Simulation summary

formula & system & functional & remark & surface excess energy per unit area, averaged over the top and bottom surfaces and referenced to the crystal and free HF and H$_2$O at 0 K [J/m2] & energy with respect to the bulk monoclinic (P21/c) phase and isolated HF and H$_2$O molecules at 0 K [meV per cation] \\
\hline
vacuum-separated HfO$_2$ (001) slab containing 6 cation planes and constructed from the non-centrosymmetric orthorhombic structure (space group Pca2_1) & polar direction [001], 1×2 periodicity, adsorbed F⁻ (positive face) and F substituting for lattice O (negative face), each at 1 per 52 Å² cell & PBEsol on r2SCAN+rVV10 geometries & not checked against measurements; includes the effect of the field from its faces' net charge & 1.497 & 468.0 \\